Computed values

[HSE06 ΔSCF] amorphous InGaZnO4 capped with amorphous SiO2, Zn atom (bonded to 4 O at 1.95 to 2.19 Å and 1 Cl at 2.38 Å; bonded to the added Cl; 2.2 Å into the amorphous InGaZnO4 from the interface) at an O vacancy with added Cl (charge +1; 3.3 Å into the amorphous InGaZnO4 from the interface) in a stack (remark: atoms' shifts narrowly missed their lab check; one small model of the interface; includes a wider rearrangement of the stack): ΔBE(Zn 2p) vs. the interior mean of defect-free amorphous InGaZnO4 = 0.69 eV
[r2SCAN+rVV10] clean AlAs(001) c(4×4)β, reaction GaCl3(g) → GaCl2* + Cl* (dissociative adsorption) at the two atoms of one dimer (bare As and bare As), the dimer is the middle one of its block, 1.28 nm² cell (remark: this method missed its lab check on barriers): ΔE‡ relative to the adsorbed reactants = 1.63 eV, ΔETS (vs. separated reactants) = 0.67 eV, Ea,rev = 1.35 eV
[HISS] vacant O site near the boundary between Al2SiO5 and GaN(0001), 1.1 Å into the amorphous Al2SiO5 from interface 2, the N face, (000-1), of GaN against Al2SiO5, at a site bonded to 2 Al + 1 Si (remark: one site in one model; a metastable level in HSE06; the same calculation in HSE06 missed its lab check): (+1/0) charge transition level above the VBM of GaN = 2.19 eV
[HSE06 on r2SCAN+rVV10 geometries] zinc blende GaN with Li on 8.33% of the cation sites and Si on 16.7% of the cation sites, stress-free, one quasi-random Ga36Si8Li4N48 cell (remark: not checked against measurements): energy above the wurtzite phase = 59.4 meV per formula unit
[rev-vdW-DF2] β-Si3N4(0001) functionalized with NH2 at 6.0/nm² and NH at 6.0/nm², band of the wag of NH2 bonded to Mo (mixed with the torsion of NH2 bonded to Mo; one mode per cell) at the reacting site after the step N-MoF5* + NH3 → N-MoF4(NH2)* + HF (earlier: MoF6 binds at N-H and loses F as HF; one surface proton had also moved), 1.5 nm² cell (remark: not checked against measurements; the product may have lower forms): IR band intensity per simulation cell (electric field along the surface normal) = 0.6 km/mol
[HSE06 on r2SCAN geometries] amorphous In-Ga-O with In:Ga = 3:1, In atom (bonded to 5 O; 3.56 Å from the defect) at interstitial H (charge +1; as a hydroxyl; nearest metals In at 2.4 Å, In at 2.6 Å, In at 2.6 Å, In at 2.8 Å and In at 2.9 Å) (remark: such values missed their lab check, which had only other elements; a learned potential made the glass): ¹¹⁵In quadrupole coupling C_Q (eQV_zz/h) = -270 MHz
[r2SCAN] amorphous In-Ga-Zn oxide (In:Ga:Zn = 2:1:2), O atom (bonded to 3 In; 3.87 Å from the defect) at an O vacancy with one H 3.5 Å away (charge -1; as H on metal; the missing O was bonded to 1 In, 1 Ga and 1 Zn; the metals nearest to the vacant site are Zn at 1.7 Å, In at 1.9 Å, In at 2.4 Å, Zn at 3.3 Å and In at 3.4 Å) (remark: such values missed their lab check; a learned potential made the glass; it may ionize in a larger cell; metals trap two of the electrons, and in HSE06 such forms are almost never as stable as charge +1): ¹⁷O quadrupole coupling constant (C_Q) = -2.74 MHz, ηQ = 0.89
[TASK] Si occupying one C site near the interface between (0001)-oriented 4H-SiC and its Al2O3 overlayer, 3.2 Å into the 4H-SiC from interface 2, the C face, (000-1), of 4H-SiC against Al2O3, at a site bonded to 4 Si (remark: one site in one model; one charge is only metastable; the same calculation in HSE06 missed its lab check): +2/+1 CTL referenced to the 4H-SiC VBM = -0.34 eV